Simulation summary

| Crystal | Symmetry | Case | Method | Result | measured |
|---|---|---|---|---|---|
| W2MoSi6 | C2/m | -4.5% biaxial strain in the (001) plane | SCAN | electronic DOS in a window of about ±0.2 eV centered on the Fermi energy 0.095 states/eV per atom | - |
| rocksalt PbTe | Fm-3m, No. 225 | - | r²SCAN | Poisson's ratio (Hill) 0.244; speed of sound (longitudinal, polycrystalline) 3.146 km/s; vt (polycrystal) 1.830 km/s; elastic-constant Debye temperature TD 185.3 K | Poisson's ratio = 0.26, longitudinal speed of sound = 2900 m/s (NaCl type), transverse speed of sound = 1610 m/s (rock-salt, ultrasonic), Debye temperature = 135.2 K (rocksalt, overall value, powder X-ray diffraction) |